DFT results

Hf3S3Se2Te, neutral S-on-Se antisite (site 1 of 2) in a sheet, 27-atom cell / HSE06 / out-of-plane distance between the outermost atoms: 3.447 Å / average nearest-neighbor outward relaxation at the defect site: -0.012 Å / largest host-atom relaxation distance: 0.024 Å
CdI2, neutral Cd vacancy in a sheet, 36-atom cell / r2SCAN / out-of-plane distance between the outermost atoms: 3.490 Å / average nearest-neighbor outward relaxation at the defect site: 0.066 Å / largest host-atom relaxation distance: 0.082 Å
Be2H3BO5 in P1, sheet, 1 layer / r²SCAN+D3(BJ) / out-of-plane distance between the outermost atoms: 5.027 Å / unit-cell edge length a: 4.243 Å / lattice parameter b: 4.338 Å
CeCoGeH, (100) film, about 10 Å thick, with La for the outermost Ce / PBEsol / out-of-plane distance between the outermost atoms: 8.191 Å / minimum distance d_min from a substitution site to any atom in the rest of the slab: 2.358 Å
Sb6STe8, neutral S on the Sb site (S(Sb)) (site 3 of 3) in a sheet, 30-atom supercell / r2SCAN / out-of-plane distance between the outermost atoms: 7.565 Å / average nearest-neighbor outward relaxation at the defect site: 0.079 Å / largest host-atom relaxation distance: 0.318 Å
YHBrI, neutral Br vacancy (V(Br)) in a sheet, 36-atom supercell / HSE06 / out-of-plane distance between the outermost atoms: 4.090 Å / average nearest-neighbor outward relaxation at the defect site: -0.033 Å / largest host-atom relaxation distance: 0.091 Å
ZnSnSeTe, neutral Se vacancy (V(Se)) in a sheet, 36-atom supercell / r2SCAN / out-of-plane distance between the outermost atoms: 5.386 Å / average nearest-neighbor outward relaxation at the defect site: 0.953 Å / largest host-atom relaxation distance: 0.997 Å
NiSe2, Br atom occupying a Se lattice site (Br(Se)) in a sheet, x_Br = 5.56% / PBEsol / out-of-plane distance between the outermost atoms: 2.858 Å / average nearest-neighbor distance at the 3-coordinate dopant site: 2.583 Å / per-atom area change ΔA/A0: -0.058 %